DFT results

Task: estimate the DFT (PBEsol) result for a Hf(Zr) center (site 1 of 2) in Zr3Ir2NiZnAl2 (Cm, monoclinic) (1 in 9).
Answer: ΔE_sub 0.02 eV

Task: estimate the DFT (r2SCAN) result for the potassium hexafluoroarsenate (11-20) surface (R-3m, rhombohedral) (3.7 Å film).
Answer: electron affinity 2.86 eV

Q: What does DD-r2SCANH give for a Cl(O) center (4-fold site) in RbScSe2O6 (P6_3mc, hexagonal) (1 in 24)?
A: The computed energy gap between occupied and unoccupied states is 3.521 eV, the total magnetization of the cell is 1 μ_B and the maximum site-projected spin moment is 0.192 μ_B.

Q: What does hybrid DFT (HSE06) give for a V(Ca)⁰ center in calcium thallium oxide CaTl2O4 (Cmcm, orthorhombic) (42-atom cell, from the pure elements) (remark: doubtful: it includes the strain energy of another functional's geometry)?
A: The defect formation energy is 10.18 eV.

Q: What does PBEsol+DMFT give for a slab model of the (001) surface of intermetallic CoPt (about 7 Å thick)?
A: The largest persistent d-electron local moment in the paramagnet is 1.268 μ_B, the maximum equal-time d-shell moment is 1.790 μ_B and the quasiparticle mass renormalisation is 3.042.

Q: What does hybrid DFT (HSE06) give for Cu2CdGeSe2Te2 (P1)?
A: The a is 5.988 Å, the b-axis length is 6.003 Å, the c-axis lattice parameter is 7.131 Å, the mass per unit volume is 5.783 g/cm3, the mean NN distance is 2.496 Å and the mean Cu–neighbor distance (4 nearest neighbors) is 2.518 Å.

Q: What does hybrid DFT (HSE06) give for Ga substituting for Ge in GeBiTe3 (P-1) (1 in 6)?
A: The computed energy gap between occupied and unoccupied states is 0.000 eV.

Q: What does PET-OMAD-S (machine-learned potential) give for Pb2SnMgTeS3 (P-1)?
A: The Debye characteristic temperature from elastic data is 218.5 K.

Task: estimate the HSE06@PBE result for a free-standing 2D crystal of Sn3Se2S4 (P-1, triclinic) (2 layers).
Answer: ionisation energy 6.95 eV

Task: estimate the SCAN+rVV10 result for chi-WCo3.
Answer: D(E) averaged from about 0.4 eV below to about 0.4 eV above EF 0.571 states/eV per atom, spin polarization near the Fermi level 3.04 % and maximum site-projected spin moment 0.692 μ_B

Task: estimate the TASK result for an Ir(Be) center in zinc-blende beryllium telluride (1 in 27).
Answer: total magnetization of the cell 2.994 μ_B and maximum site-projected spin moment 1.634 μ_B

Task: estimate the DFT (PBEsol) result for intermetallic Co4Ag4Cu3Ru (Cm, monoclinic).
Answer: D(E) averaged from about 0.4 eV below to about 0.4 eV above EF 0.896 states/eV per atom, spin polarization near the Fermi level -48.98 % and maximum site-projected spin moment 1.842 μ_B

Task: estimate the DFT (r2SCAN) result for the (100) facet of hafnium selenide Hf4Se (I-42d, tetragonal) (12.4 Å film).
Answer: specific surface energy 1.62 J m⁻²

Q: What does rVV10 give for the scandium sulfide Sc3S4 (P-1, triclinic)?
A: The D(E) averaged from about 0.4 eV below to about 0.4 eV above EF is 0.322 states/eV per atom.

Q: What does DFT (PBEsol) give for In2AlNAs2 (P3m1, trigonal)?
A: The cell volume per atom is 21.8 Å³/atom.

Q: What does AM05 give for a neutral Nb vacancy in NbNi2Sn (Fm-3m) (32-atom cell) (remark: doubtful)?
A: The D(E) averaged from about 0.4 eV below to about 0.4 eV above EF is 0.623 states/eV per atom.

Q: What does hybrid DFT (HSE06) give for the LaSc2NO2 (11-20) surface (P-3m1, trigonal) (6.4 Å film) (remark: doubtful: it includes the strain energy of another functional's geometry)?
A: The specific surface energy is 1.82 J m⁻².

Task: estimate the DFT (PBEsol) result for the (010) facet of plutonium nickel carbide PuNiC2 (Amm2, orthorhombic) (9.0 Å film).
Answer: net spin moment 1.36 μB/atom

Q: What does DFT (PBEsol) give for the (11-20) facet of rubidium lead thallium bromide RbPbTlBr6 (P312, trigonal) (11.3 Å film)?
A: The ionisation energy is 6.62 eV.

Q: What does vdW-DF3-opt1 give for the intermetallic Zr4CoGa (101) surface (P4/mcc, tetragonal) (6.2 Å film)?
A: The computed band gap Eg is 0.00 eV.

Task: estimate the PET-OMat-S (machine-learned potential) result for Cd3SnSe4 (I-42m).
Answer: cell volume per atom 32.1 Å³/atom

Q: What does vdW-DF-C09 give for the intermetallic HfNi8 (100) surface (I4/mmm, tetragonal) (7.6 Å film)?
A: The D(E) averaged from about 0.2 eV below to about 0.2 eV above EF is 1.658 states/eV per atom, the spin polarization near the Fermi level is -60.04 % and the maximum site-projected spin moment is 0.617 μ_B.

Q: What does PET-OMat-S (machine-learned potential) give for the (11-20) surface of CaCu2Al (R-3m) (12.6 Å film)?
A: The specific surface energy is 1.12 J m⁻².

Q: What does BEEF-vdW give for a Ta(V) center (site 2 of 2) in Mo2V2S3Se5 (Pm, monoclinic) (1 in 4) (remark: doubtful: it includes the strain energy of another functional's geometry)?
A: The ΔE_sub is -0.39 eV.